DFT results

| Compound | Space group | Method | Result |
|---|---|---|---|
| YCo₂SiP | I4mm | DFT-r2SCAN | Im ε_inter at ħω = 0.5 eV 36; Im ε_inter at ħω = 0.75 eV 35; Im ε_inter at ħω = 1 eV 22; Im ε_inter at ħω = 1.25 eV 14; Im ε_inter at ħω = 1.5 eV 14; Im ε_inter at ħω = 2 eV 11 |
| ScHfNi₄Ga₂ | P-6m2 | DFT-r2SCAN | Im ε_inter at ħω = 3 eV 13; Im ε_inter at ħω = 5 eV 9.2 |
| Ca3AlSi3 | C2/m | DFT-r2SCAN | Im ε_inter at ħω = 0.5 eV 31; Im ε_inter at ħω = 0.75 eV 30; Im ε_inter at ħω = 1 eV 20; Im ε_inter at ħω = 1.25 eV 14; Im ε_inter at ħω = 1.5 eV 12; Im ε_inter at ħω = 2 eV 14 |
| bcc iron | - | DFT-r2SCAN | Im ε_inter at ħω = 0.5 eV 3.3; Im ε_inter at ħω = 0.75 eV 6.4; Im ε_inter at ħω = 1 eV 9.9; Im ε_inter at ħω = 1.25 eV 12; Im ε_inter at ħω = 1.5 eV 16; Im ε_inter at ħω = 2 eV 17 |
| HoNiAl | P-62m | DFT-r2SCAN | Im ε_inter at ħω = 0.5 eV 51; Im ε_inter at ħω = 0.75 eV 38; Im ε_inter at ħω = 1 eV 30; Im ε_inter at ħω = 1.25 eV 25; Im ε_inter at ħω = 1.5 eV 15; Im ε_inter at ħω = 2 eV 21 |
| Ti₂VPt | P4₂/mmc | DFT-r2SCAN | Im ε_inter at ħω = 0.5 eV 81; Im ε_inter at ħω = 0.75 eV 50; Im ε_inter at ħω = 1 eV 53; Im ε_inter at ħω = 1.25 eV 52; Im ε_inter at ħω = 1.5 eV 50; Im ε_inter at ħω = 2 eV 26 |
| PtAsBr | P42/mmc | r2SCAN+rVV10 | Im ε_inter at ħω = 0.5 eV 25; Im ε_inter at ħω = 0.75 eV 19; Im ε_inter at ħω = 1 eV 14; Im ε_inter at ħω = 1.25 eV 9.1; Im ε_inter at ħω = 1.5 eV 5.7; Im ε_inter at ħω = 2 eV 5.2 |
| Fe₄CoRh₃ | P4/mmm | DFT-r2SCAN | Im ε_inter at ħω = 0.5 eV 36; Im ε_inter at ħω = 0.75 eV 24; Im ε_inter at ħω = 1 eV 19; Im ε_inter at ħω = 1.25 eV 20; Im ε_inter at ħω = 1.5 eV 25; Im ε_inter at ħω = 2 eV 23 |
| Mg₃IrGa₃ | C2/m | DFT-r2SCAN | Im ε_inter at ħω = 3 eV 14; Im ε_inter at ħω = 5 eV 5.3 |
| Pt5Cu2Sn | Pbam | DFT-r2SCAN | Im ε_inter at ħω = 0.5 eV 103; Im ε_inter at ħω = 0.75 eV 72; Im ε_inter at ħω = 1 eV 56; Im ε_inter at ħω = 1.25 eV 46; Im ε_inter at ħω = 1.5 eV 35; Im ε_inter at ħω = 2 eV 21 |
| CoPt4Be | P4/mmm | DFT-r2SCAN | Im ε_inter at ħω = 3 eV 12; Im ε_inter at ħω = 5 eV 6.4 |
| Heusler Co₂FeGe | Fm-3m | DFT-r2SCAN | Im ε_inter at ħω = 0.5 eV 13; Im ε_inter at ħω = 0.75 eV 2.7; Im ε_inter at ħω = 1 eV 1.2; Im ε_inter at ħω = 1.25 eV 0.81; Im ε_inter at ħω = 1.5 eV 7.6; Im ε_inter at ħω = 2 eV 34 |
| ordered LaRh₂Sn₀.₅Ge₁.₅ | P-4m2 | DFT-r2SCAN | Im ε_inter at ħω = 3 eV 11; Im ε_inter at ħω = 5 eV 9.0 |
| Ca₂PdAl₇ | P-4m2 | DFT-r2SCAN | Im ε_inter at ħω = 3 eV 14; Im ε_inter at ħω = 5 eV 5.0 |
| AgZn₃ | Pmmn | DFT-r2SCAN | Im ε_inter at ħω = 3 eV 16; Im ε_inter at ħω = 5 eV 2.2 |
| Pd₆Cu₅Si | Cmmm | DFT-r2SCAN | Im ε_inter at ħω = 0.5 eV 52; Im ε_inter at ħω = 0.75 eV 43; Im ε_inter at ħω = 1 eV 37; Im ε_inter at ħω = 1.25 eV 34; Im ε_inter at ħω = 1.5 eV 28; Im ε_inter at ħω = 2 eV 17 |
| LaPd₄Al₈ | I4/mmm | DFT-r2SCAN | Im ε_inter at ħω = 3 eV 15; Im ε_inter at ħω = 5 eV 8.4 |
| MoSb | P4/nmm | r2SCAN+rVV10 | Im ε_inter at ħω = 0.5 eV 1.6; Im ε_inter at ħω = 0.75 eV 6.0; Im ε_inter at ħω = 1 eV 13; Im ε_inter at ħω = 1.25 eV 20; Im ε_inter at ħω = 1.5 eV 29; Im ε_inter at ħω = 2 eV 33 |
| antiperovskite Y₃SnC | - | DFT-r2SCAN | Im ε_inter at ħω = 0.5 eV 0.15; Im ε_inter at ħω = 0.75 eV 3.3; Im ε_inter at ħω = 1 eV 13; Im ε_inter at ħω = 1.25 eV 18; Im ε_inter at ħω = 1.5 eV 19; Im ε_inter at ħω = 2 eV 16 |
| CrMnFe | I4mm | DFT-r2SCAN | Im ε_inter at ħω = 0.5 eV 23; Im ε_inter at ħω = 0.75 eV 21; Im ε_inter at ħω = 1 eV 26; Im ε_inter at ħω = 1.25 eV 34; Im ε_inter at ħω = 1.5 eV 33; Im ε_inter at ħω = 2 eV 24 |
| Ca2MgPd2 | P4/mbm | DFT-r2SCAN | Im ε_inter at ħω = 3 eV 6.3; Im ε_inter at ħω = 5 eV 3.3 |
| Sc₂Mg₃Ga₃ | Pm | DFT-r2SCAN | Im ε_inter at ħω = 0.5 eV 58; Im ε_inter at ħω = 0.75 eV 36; Im ε_inter at ħω = 1 eV 40; Im ε_inter at ħω = 1.25 eV 34; Im ε_inter at ħω = 1.5 eV 27; Im ε_inter at ħω = 2 eV 24 |
| Mg₃Ag₂Zn₄ | C2/m | DFT-r2SCAN | Im ε_inter at ħω = 3 eV 9.8; Im ε_inter at ħω = 5 eV 1.7 |
| Pd₃CuAu₂ | Cmmm | DFT-r2SCAN | Im ε_inter at ħω = 3 eV 11; Im ε_inter at ħω = 5 eV 5.0 |
| MgMnGe | P4/nmm | DFT-r2SCAN | Im ε_inter at ħω = 3 eV 16; Im ε_inter at ħω = 5 eV 12 |
| Pt₇SnGe₂ | I4/mmm | DFT-r2SCAN | Im ε_inter at ħω = 3 eV 14; Im ε_inter at ħω = 5 eV 7.4 |
| La2Au3Ga5 | Ibam | DFT-r2SCAN | Im ε_inter at ħω = 3 eV 14; Im ε_inter at ħω = 5 eV 7.2 |
| Ba₂Al₂Ge₃ | C2/m | DFT-r2SCAN | Im ε_inter at ħω = 0.5 eV 10; Im ε_inter at ħω = 0.75 eV 9.5; Im ε_inter at ħω = 1 eV 9.7; Im ε_inter at ħω = 1.25 eV 9.4; Im ε_inter at ħω = 1.5 eV 11; Im ε_inter at ħω = 2 eV 14 |
| Mg₃Rh₃Zn | Cmmm | DFT-r2SCAN | Im ε_inter at ħω = 3 eV 9.8; Im ε_inter at ħω = 5 eV 6.4 |
| Sc₄AsPSe₂ | P2/m | DFT-r2SCAN | Im ε_inter at ħω = 0.5 eV 3.6; Im ε_inter at ħω = 0.75 eV 2.0; Im ε_inter at ħω = 1 eV 7.9; Im ε_inter at ħω = 1.25 eV 4.7; Im ε_inter at ħω = 1.5 eV 3.3; Im ε_inter at ħω = 2 eV 5.2 |
| YMg5Ag2 | Immm | DFT-r2SCAN | Im ε_inter at ħω = 3 eV 8.1; Im ε_inter at ħω = 5 eV 1.9 |
| Ta₃SiC₂ | P6₃/mmc | DFT-r2SCAN | Im ε_inter at ħω = 0.5 eV 80; Im ε_inter at ħω = 0.75 eV 69; Im ε_inter at ħω = 1 eV 48; Im ε_inter at ħω = 1.25 eV 31; Im ε_inter at ħω = 1.5 eV 24; Im ε_inter at ħω = 2 eV 21 |